Compound & Symmetry & System & Theory & Remark & Theoretical band gap [eV] \\
\hline
ordered Sc₀.₆Ga₀.₄N & No. 12 & - & r2SCAN & - & 1.6 \\
HfSnSe₄ & No. 166 & - & LDA & - & 0.0 \\
CsGaF₄ & No. 119 & - & PBEsol & - & 5.7 \\
HfZrO4 & Pmmn & - & GW (G₀W₀@PBE) & - & 5.8 \\
Ca2MgH4P2O10 & P-1 & - & vdW-DF-C09 & - & 5.6 \\
Ba₃CaMg₂B₃O₉F₃ & No. 146 & - & HSE06@PBE & - & 5.6 \\
ZrTiAs2Br2 & - & sheet & HSE06 & - & 0.0 \\
SnCu & No. 123 & on the lattice of AlCu & r2SCAN & doubtful: it relaxed to a cell whose proportions differ from the given one's by over 8% & 0.0 \\